First-principles data

Task: estimate the DFT (LDA) result for orthorhombic Nb2RuIrO8 (space group Imm2, orthorhombic).
Answer: formation energy per atom -2.3 eV atom⁻¹

Q: What does DFT-PBEsol give for trigonal BiFe2F9 (space group P321, trigonal) (remark: not the ground state)?
A: The formation energy per atom is -2.2 eV atom⁻¹.